Calculated properties

We ran r2SCAN+U on a (010)-oriented alpha-manganese(II) molybdate surface and found that its surface energy is 0.36 J/m2. We ran r²SCAN on a (041)-oriented Ga5Ni3Hf2 surface (No. 36) (non-spin-polarized) and found that its surface energy is 1.72 J/m2. When a (10-10)-oriented GaNb4C2 surface (No. 194) is calculated with r²SCAN, the surface energy is 2.28 J/m2. When a (101)-oriented GaCd2CuTe4 surface (No. 121) is calculated with r²SCAN, the surface energy is 0.36 J/m2. We ran r²SCAN on a (01-11)-oriented BeCaSbH surface (No. 156) (remark: may be polar) and found that its surface energy is 0.72 J/m2. We ran r2SCAN+rVV10 on a (110) slab of hawleyite (cadmium monosulfide) and found that its surface energy is 0.58 J/m2. When the (010) surface of Fe2Rh5Ge (Pbam) is calculated with r²SCAN, the surface energy is 2.17 J/m2. We ran r²SCAN on the (001) surface of ε-Ag3Sn (Pmmn) and found that its surface energy is 0.68 J/m2. We ran r²SCAN on a (310)-oriented TiBi2O5 surface (No. 36) and found that its surface energy is 0.63 J/m2. When a (001)-oriented TlNbTi2 surface (No. 63) is calculated with r²SCAN, the surface energy is 1.81 J/m2. We ran r²SCAN on a (100)-oriented ZnPdGd surface (No. 62) and found that its surface energy is 1.31 J/m2. When the (01-14) surface of Cd3Te2Se (P3m1) is calculated with r2SCAN+rVV10, the surface energy is 0.39 J/m2. When a (10-13)-oriented Ba2SrC3O9 surface (No. 186) is calculated with r²SCAN (remark: perhaps lowered by a distortion), the surface energy is 0.57 J/m2. When the (10-3) surface of Ti4Sn (P21/m) is calculated with r²SCAN, the surface energy is 1.63 J/m2. When a (11-21)-oriented AlCuY surface (No. 189) is calculated with r²SCAN, the surface energy is 1.38 J/m2. When the (111) surface of Zr3Se4 (Cmmm) is calculated with r²SCAN (remark: perhaps lowered by a distortion), the surface energy is 0.57 J/m2. When the (010) surface of Ag2MgGeO4 (Pc) is calculated with r²SCAN, the surface energy is 0.78 J/m2. When a (10-10)-oriented Ho3LiGeS7 surface (No. 173) is calculated with r²SCAN, the surface energy is 0.69 J/m2. We ran r²SCAN on a (110)-oriented InRh2Si surface (No. 62) and found that its surface energy is 1.32 J/m2. When a (012)-oriented Al13Mn2 surface (No. 2) is calculated with r²SCAN, the surface energy is 1.11 J/m2. When a (11-26) slab of lead silicofluoride (PbSiF6) (No. 148) is calculated with r²SCAN, the surface energy is 0.33 J/m2. We ran r²SCAN on a (131)-oriented NiTa3B3 surface (No. 63) (non-spin-polarized) and found that its surface energy is 3.50 J/m2. When a (001)-oriented CuFe2Ge2 surface (No. 51) is calculated with r²SCAN, the surface energy is 1.62 J/m2. We ran r²SCAN on a (103)-oriented Mo2ThSi2C surface (No. 123) and found that its surface energy is 2.01 J/m2.